Calculated properties

Calculations on off-center O on Al's site in Al3Hf in I4/mmm (the 4d Al site, D022 structure) with RPBE + defect scattering theory (remark: not checked against measurements; another form has nearly the same energy) yield a direction-averaged residual resistivity per atomic percent in the dilute limit of 43.1 μΩ cm per at.%.